First-principles data

crystal; symmetry; lab value; method; computed band gap [eV]
MgSe₃Zn₂; Cc; -; DD-RSH-CAM with spin-orbit coupling; 3.38
CuPt₂Se₄; P2/m; -; HSE06; 0.44
CuAl2-type NiTa₂; I4/mcm; band gap 0 eV (C16, a metal, no gap); r2SCAN+rVV10; 0.00
Ag₂GeHgO₄; Fmm2; -; r²SCAN; 0.00
AlS (aluminium monosulfide); R3m; -; HSE06+D3; 2.08
BiScZr₂; Cmcm; -; r²SCAN; 0.00
rhombohedral lanthanum gallium oxide; -; LaGaO3 (orthorhombic perovskite, Pnma): band gap 4.4 eV; r²SCAN; 4.36
O₁₃P₄Pb₃; P1̄; -; HSE06+D3; 5.50
CI₂Lu₂; R3̄m; -; HSE06+D3; 0.96
Al₂Ca₃O₁₂Si₃; Ia3̄d; -; DD-RSH-CAM; 9.23
Nb₄O₁₀Sr; P1; -; HSE06; 0.97
SiS (silicon(II) sulfide); Cmcm; -; HSE06; 0.95